monoclinic Pt<sub>5</sub>S<sub>5</sub>Se<sub>3</sub>Te<sub>2</sub> [Cm], Bi atom occupying a Pt lattice site (Bi<sub>Pt</sub>) (next to 1 S, 3 Se and 2 Te), with 20% bismuth by PBE+D3(BJ) -> density of states within about 0.4 eV of the Fermi energy 0.280 states/eV per atom
Cr4MoW3N8 [P-3m1] by PBEsol (remark: doubtful: the cell and its end members may not have kept one structure) -> ΔH<sub>mix</sub> relative to CrMoN<sub>2</sub> (P-3m1) and CrWN<sub>2</sub> (P-3m1) -1.758 meV/atom
WC-type NbN (11-20) surface, film 5.9 angstroms in thickness by SevenNet-0 (machine-learned potential) -> γ<sub>surf</sub> 2.14 J/m2
LiI [Fm-3m], (001) surface, 5.9 Å film by HSE06@PBE -> computed minimum direct band gap 5.321 eV; vs experiment: bulk LiI (rock salt, Fm-3m): band gap 6.1 eV (mostly low-temperature values)
trigonal Ta<sub>6</sub>CN<sub>2</sub> [P-31m] by PET-OMat-S (machine-learned potential) -> formation energy per atom -0.83 eV per atom
orthorhombic HfTiSi<sub>4</sub> (010) surface [Amm2], film 7.2 angstroms in thickness by PBE -> density of states within about 0.2 eV of the Fermi energy 0.711 states/eV per atom
hexagonal LiIO<sub>3</sub> by PBE -> cell parameter a 5.521 Å, unit-cell parameter c 5.279 Å; vs experiment: a = 5.481, c = 5.171 Å (α, single crystal)
MnP-type NiSi (100) surface [Pnma], film 10.4 angstroms in thickness by LDA -> density of states within about 0.2 eV of the Fermi energy 0.398 states/eV per atom
orthorhombic BC<sub>2</sub>N (110) surface [P222<sub>1</sub>], film 12.8 angstroms in thickness by PBE -> ionization potential 5.50 eV
BeFeNiSi [F-43m] by LDA (remark: doubtful: it includes the strain energy of another functional's geometry) -> formation energy per atom -0.59 eV per atom
trigonal Ga<sub>2</sub>PSb (11-20) surface [P3m1], film 6.1 angstroms in thickness by LDA -> computed minimum direct band gap 0.780 eV
tetragonal YTiSi [P4/nmm] by BLYP -> density of states within about 0.2 eV of the Fermi energy 1.109 states/eV per atom, largest local magnetic moment (spin contribution) 0.001 Bohr magnetons
cubic KBi<sub>2</sub> [Fd-3m], neutral Bi vacancy (V<sub>Bi</sub>), 24-atom simulation cell, Bi-rich chemical potentials by revPBE (remark: doubtful: the k-mesh, or the interpolation on it, may be too coarse) -> energy of formation 0.87 eV
cubic In<sub>4</sub>N<sub>3</sub>P [P-43m], neutral native P interstitial (P<sub>i</sub>), 32-atom simulation cell by PBEsol (remark: doubtful) -> total spin moment per cell 0.180 Bohr magnetons, largest local magnetic moment (spin contribution) 0.010 Bohr magnetons
TiCl4 [C2/c] by r²SCAN (remark: doubtful) -> electron effective mass m* 5.35 m_e
wurtzite ZnS (10-10) surface, film 6.7 angstroms in thickness by HSE06@PBE -> electron affinity 3.39 eV; vs experiment: ZnS (cubic, F-43m): electron affinity 3.9 eV (298 K)